Computed values

When Lu2Ge2O7 (lutetium pyrogermanate) (P41212) is calculated with r²SCAN, the energy of formation is -2.82 eV per atom.

We ran r²SCAN on Heusler Co2TaGa (110) (slab: large) and found that its adsorption energy of O by r2SCAN is -1.98 eV.

We ran an optimally tuned hybrid with spin-orbit coupling on Lu2GeO5 (C2/c) and found that its calculated band gap is 6.65 eV.

When Zr2TaWC3N (P3m1) is calculated with r²SCAN, the net moment is 0.00 μB per atom.

We ran GGA-PBEsol on Fe3Sn2Ge (P6/mmm) and found that its energy of formation is -0.08 eV per atom.

We ran r²SCAN on HfTi2O6 (Pm) (no spin) and found that its density is 5.97 g/cm³ and its cohesive energy is 7.09 eV/atom.

We ran r²SCAN on MnGeTe2 (R-3m) and found that its energy of formation is -0.24 eV per atom.

When Ge3Se5F2 (P-1) is calculated with HSE, the calculated least direct gap is 2.32 eV.

We ran r²SCAN on Ce2ZnZr5N10 (Cm) and found that its volume is 12.9 Å³ per atom.

When LiSr2BiSe (P4/nmm) is calculated with r²SCAN, the bulk modulus is 36 GPa.

We ran r²SCAN on Ti3Re2AgCd (010) (Cmmm) and found that its surface energy is 1.08 J/m².

We ran r²SCAN on Ba3Ca4H12BrCl (0001) (P-6) and found that its surface energy is 0.48 J/m².

When K6MgI8 (Fm-3m) is calculated with HSE, the calculated band gap is 4.60 eV.

When Co6Ir2Ga7Al2 (P-3m1) is calculated with GGA-PBEsol, the net moment is 0.00 μB per atom.

When HgIn2S4 (Fd-3m) is calculated with r²SCAN, the density is 5.66 g/cm³, the energy above competing phases is -27 meV/atom and the cohesive energy is 3.08 eV/atom. Experiment gives it a density of 5.79 g/cm³ (spinel).

We ran G0W0 from r2SCAN, with spin-orbit coupling where it matters, averaged at 300 K, over all directions on MgCdZn2Be4Te8 (P-4) (start: r²SCAN, carriers: holes) and found that its mean hole mass by G0W0 is 0.55 mₑ.

We ran r²SCAN on Fe3Ni (P4/mmm) and found that its largest atomic moment is 3.02 μB, its magnetisation is 2.33 T, its size of the spin polarisation at Fermi level is 64 % and its lead of parallel spins over the best other order is 53 meV per magnetic atom.

When NaSc6RuI12 (R-3) is calculated with r2SCAN+rVV10, the bulk modulus is 21 GPa.

When beta-Ga2Se3 (Cc) is calculated with r2SCAN+rVV10, the net moment is 0.00 μB per atom.

When CaCu2Be2Si (Cmmm) is calculated with GGA-PBEsol, the energy of formation is -0.22 eV per atom.

When Al4BiSb3 (102) (I-42m) is calculated with RPBE, the adsorption energy of N by RPBE is 0.66 eV.

We ran r²SCAN on Nb5Si3B (P63/mcm) and found that its bulk modulus is 213 GPa.

When Al38VN39 (P31m) is calculated with r²SCAN, the calculated band gap is 1.45 eV.

We ran r2SCAN+U on MgNi2O4 (Imma) and found that its calculated band gap is 1.19 eV.